Calculated properties

- an isolated pair of neutral C and Ar atoms, lowest electronic state found: scalar-relativistic r2SCAN highest occupied orbital eigenvalue ε_H at 0.1 Å -3.22 eV, highest occupied orbital eigenvalue ε_H at 0.125 Å -3.20 eV, highest occupied orbital eigenvalue ε_H at 0.15 Å -3.27 eV, highest occupied orbital eigenvalue ε_H at 0.2 Å -2.39 eV, highest occupied orbital eigenvalue ε_H at 0.25 Å -3.42 eV, highest occupied orbital eigenvalue ε_H at 0.3 Å -3.95 eV
- Al–Rb pair (neutral atoms, isolated), lowest electronic state found: scalar-relativistic r2SCAN highest occupied orbital eigenvalue ε_H at 1.8 Å -3.09 eV, highest occupied orbital eigenvalue ε_H at 2 Å -2.98 eV, highest occupied orbital eigenvalue ε_H at 2.2 Å -2.86 eV, highest occupied orbital eigenvalue ε_H at 2.4 Å -2.74 eV, highest occupied orbital eigenvalue ε_H at 2.6 Å -2.63 eV, highest occupied orbital eigenvalue ε_H at 2.8 Å -2.52 eV
- an isolated pair of neutral H and O atoms, lowest electronic state found: scalar-relativistic r2SCAN highest occupied orbital eigenvalue ε_H at 0.05 Å -10.75 eV, highest occupied orbital eigenvalue ε_H at 0.07 Å -10.63 eV, highest occupied orbital eigenvalue ε_H at 0.1 Å -10.35 eV, highest occupied orbital eigenvalue ε_H at 0.125 Å -10.08 eV, highest occupied orbital eigenvalue ε_H at 0.15 Å -9.83 eV, highest occupied orbital eigenvalue ε_H at 0.2 Å -9.42 eV
- an isolated pair of neutral O and Au atoms, lowest electronic state found: scalar-relativistic r2SCAN highest occupied orbital eigenvalue ε_H at 1.8 Å -6.29 eV
- Si–Ni pair (neutral atoms, isolated), lowest electronic state found: scalar-relativistic r2SCAN highest occupied orbital eigenvalue ε_H at 0.2 Å -5.11 eV, highest occupied orbital eigenvalue ε_H at 0.25 Å -3.81 eV, highest occupied orbital eigenvalue ε_H at 0.3 Å -3.53 eV, highest occupied orbital eigenvalue ε_H at 0.35 Å -3.39 eV, highest occupied orbital eigenvalue ε_H at 0.4 Å -4.25 eV, highest occupied orbital eigenvalue ε_H at 0.45 Å -5.28 eV
- Be–Hf pair (neutral atoms, isolated), lowest electronic state found: scalar-relativistic r2SCAN highest occupied orbital eigenvalue ε_H at 0.15 Å -4.24 eV, highest occupied orbital eigenvalue ε_H at 0.2 Å -4.19 eV, highest occupied orbital eigenvalue ε_H at 0.25 Å -4.26 eV, highest occupied orbital eigenvalue ε_H at 0.3 Å -4.54 eV, highest occupied orbital eigenvalue ε_H at 0.35 Å -5.27 eV, highest occupied orbital eigenvalue ε_H at 0.4 Å -5.40 eV
- an isolated pair of neutral Nb and Tl atoms, lowest electronic state found: scalar-relativistic r2SCAN highest occupied orbital eigenvalue ε_H at 1.4 Å -4.23 eV, highest occupied orbital eigenvalue ε_H at 1.5 Å -4.05 eV, highest occupied orbital eigenvalue ε_H at 1.6 Å -3.91 eV, highest occupied orbital eigenvalue ε_H at 1.8 Å -3.70 eV, highest occupied orbital eigenvalue ε_H at 2 Å -3.98 eV, highest occupied orbital eigenvalue ε_H at 2.2 Å -3.82 eV
- V–Hg pair (neutral atoms, isolated), lowest electronic state found: scalar-relativistic r2SCAN highest occupied orbital eigenvalue ε_H at 2.2 Å -3.18 eV, highest occupied orbital eigenvalue ε_H at 2.4 Å -3.46 eV, highest occupied orbital eigenvalue ε_H at 2.6 Å -3.38 eV
- an isolated pair of neutral Fe and Pt atoms, lowest electronic state found: scalar-relativistic r2SCAN highest occupied orbital eigenvalue ε_H at 1.3 Å -3.74 eV, highest occupied orbital eigenvalue ε_H at 1.4 Å -4.34 eV, highest occupied orbital eigenvalue ε_H at 1.5 Å -4.38 eV, highest occupied orbital eigenvalue ε_H at 1.6 Å -4.17 eV, highest occupied orbital eigenvalue ε_H at 1.8 Å -3.74 eV, highest occupied orbital eigenvalue ε_H at 2 Å -3.82 eV
- Y–W pair (neutral atoms, isolated), lowest electronic state found: scalar-relativistic r2SCAN highest occupied orbital eigenvalue ε_H at 0.8 Å -4.75 eV, highest occupied orbital eigenvalue ε_H at 0.9 Å -5.65 eV, highest occupied orbital eigenvalue ε_H at 1 Å -4.84 eV, highest occupied orbital eigenvalue ε_H at 1.1 Å -4.53 eV, highest occupied orbital eigenvalue ε_H at 1.2 Å -4.37 eV, highest occupied orbital eigenvalue ε_H at 1.3 Å -4.34 eV
- Mo–Re pair (neutral atoms, isolated), lowest electronic state found: scalar-relativistic r2SCAN highest occupied orbital eigenvalue ε_H at 0.35 Å -3.63 eV, highest occupied orbital eigenvalue ε_H at 0.4 Å -3.18 eV, highest occupied orbital eigenvalue ε_H at 0.45 Å -2.76 eV, highest occupied orbital eigenvalue ε_H at 0.5 Å -3.20 eV, highest occupied orbital eigenvalue ε_H at 0.6 Å -3.30 eV, highest occupied orbital eigenvalue ε_H at 0.7 Å -3.56 eV
- Ti–Tl pair (neutral atoms, isolated), lowest electronic state found: scalar-relativistic r2SCAN highest occupied orbital eigenvalue ε_H at 0.3 Å -5.39 eV, highest occupied orbital eigenvalue ε_H at 0.35 Å -4.83 eV, highest occupied orbital eigenvalue ε_H at 0.4 Å -2.84 eV, highest occupied orbital eigenvalue ε_H at 0.45 Å -3.41 eV, highest occupied orbital eigenvalue ε_H at 0.5 Å -3.34 eV, highest occupied orbital eigenvalue ε_H at 0.6 Å -3.58 eV
- Ca–Rb pair (neutral atoms, isolated), lowest electronic state found: scalar-relativistic r2SCAN highest occupied orbital eigenvalue ε_H at 3.25 Å -1.98 eV, highest occupied orbital eigenvalue ε_H at 3.5 Å -2.45 eV, highest occupied orbital eigenvalue ε_H at 3.75 Å -2.47 eV
- Be–Ba pair (neutral atoms, isolated), lowest electronic state found: scalar-relativistic r2SCAN highest occupied orbital eigenvalue ε_H at 2.6 Å -2.42 eV
- an isolated pair of neutral Kr and Re atoms, lowest electronic state found: scalar-relativistic r2SCAN highest occupied orbital eigenvalue ε_H at 0.8 Å -4.68 eV, highest occupied orbital eigenvalue ε_H at 0.9 Å -4.63 eV, highest occupied orbital eigenvalue ε_H at 1 Å -5.06 eV, highest occupied orbital eigenvalue ε_H at 1.1 Å -4.31 eV, highest occupied orbital eigenvalue ε_H at 1.2 Å -4.14 eV, highest occupied orbital eigenvalue ε_H at 1.3 Å -4.13 eV
- Si–Xe pair (neutral atoms, isolated), lowest electronic state found: scalar-relativistic r2SCAN highest occupied orbital eigenvalue ε_H at 1.2 Å -3.54 eV, highest occupied orbital eigenvalue ε_H at 1.3 Å -3.57 eV, highest occupied orbital eigenvalue ε_H at 1.4 Å -3.62 eV, highest occupied orbital eigenvalue ε_H at 1.5 Å -3.68 eV, highest occupied orbital eigenvalue ε_H at 1.6 Å -3.76 eV, highest occupied orbital eigenvalue ε_H at 1.8 Å -3.90 eV
- O–Rh pair (neutral atoms, isolated), lowest electronic state found: scalar-relativistic r2SCAN highest occupied orbital eigenvalue ε_H at 0.45 Å -5.23 eV, highest occupied orbital eigenvalue ε_H at 0.5 Å -4.79 eV, highest occupied orbital eigenvalue ε_H at 0.6 Å -4.31 eV, highest occupied orbital eigenvalue ε_H at 0.7 Å -4.00 eV, highest occupied orbital eigenvalue ε_H at 0.8 Å -3.85 eV, highest occupied orbital eigenvalue ε_H at 0.9 Å -3.85 eV
- an isolated pair of neutral Cl and Cs atoms, lowest electronic state found: scalar-relativistic r2SCAN highest occupied orbital eigenvalue ε_H at 1.2 Å -2.57 eV, highest occupied orbital eigenvalue ε_H at 1.3 Å -2.23 eV, highest occupied orbital eigenvalue ε_H at 1.4 Å -2.66 eV, highest occupied orbital eigenvalue ε_H at 1.5 Å -2.61 eV, highest occupied orbital eigenvalue ε_H at 1.6 Å -2.53 eV, highest occupied orbital eigenvalue ε_H at 1.8 Å -2.99 eV
- Kr–Os pair (neutral atoms, isolated), lowest electronic state found: scalar-relativistic r2SCAN highest occupied orbital eigenvalue ε_H at 0.35 Å -3.35 eV, highest occupied orbital eigenvalue ε_H at 0.4 Å -4.95 eV, highest occupied orbital eigenvalue ε_H at 0.45 Å -5.93 eV, highest occupied orbital eigenvalue ε_H at 0.5 Å -5.91 eV, highest occupied orbital eigenvalue ε_H at 0.6 Å -5.75 eV, highest occupied orbital eigenvalue ε_H at 0.7 Å -5.74 eV
- an isolated pair of neutral H and Kr atoms, lowest electronic state found: scalar-relativistic r2SCAN highest occupied orbital eigenvalue ε_H at 0.6 Å -2.45 eV, highest occupied orbital eigenvalue ε_H at 0.7 Å -2.44 eV, highest occupied orbital eigenvalue ε_H at 0.8 Å -2.43 eV, highest occupied orbital eigenvalue ε_H at 0.9 Å -2.44 eV, highest occupied orbital eigenvalue ε_H at 1 Å -2.36 eV, highest occupied orbital eigenvalue ε_H at 1.1 Å -2.32 eV
- Na–V pair (neutral atoms, isolated), lowest electronic state found: scalar-relativistic r2SCAN highest occupied orbital eigenvalue ε_H at 0.45 Å -4.95 eV, highest occupied orbital eigenvalue ε_H at 0.5 Å -4.80 eV, highest occupied orbital eigenvalue ε_H at 0.6 Å -4.58 eV, highest occupied orbital eigenvalue ε_H at 0.7 Å -4.56 eV, highest occupied orbital eigenvalue ε_H at 0.8 Å -4.38 eV, highest occupied orbital eigenvalue ε_H at 0.9 Å -3.71 eV
- Se–Rb pair (neutral atoms, isolated), lowest electronic state found: scalar-relativistic r2SCAN highest occupied orbital eigenvalue ε_H at 2.2 Å -4.54 eV, highest occupied orbital eigenvalue ε_H at 2.4 Å -4.31 eV
- an isolated pair of neutral Ne and Zn atoms, lowest electronic state found: scalar-relativistic r2SCAN highest occupied orbital eigenvalue ε_H at 1.6 Å -4.96 eV, highest occupied orbital eigenvalue ε_H at 1.8 Å -5.28 eV, highest occupied orbital eigenvalue ε_H at 2 Å -5.54 eV, highest occupied orbital eigenvalue ε_H at 2.2 Å -5.75 eV, highest occupied orbital eigenvalue ε_H at 2.4 Å -5.90 eV, highest occupied orbital eigenvalue ε_H at 2.6 Å -6.01 eV
- an isolated pair of neutral O and K atoms, lowest electronic state found: scalar-relativistic r2SCAN highest occupied orbital eigenvalue ε_H at 0.35 Å -4.11 eV, highest occupied orbital eigenvalue ε_H at 0.4 Å -3.38 eV, highest occupied orbital eigenvalue ε_H at 0.45 Å -1.82 eV, highest occupied orbital eigenvalue ε_H at 0.5 Å -2.86 eV, highest occupied orbital eigenvalue ε_H at 0.6 Å -2.63 eV, highest occupied orbital eigenvalue ε_H at 0.7 Å -2.41 eV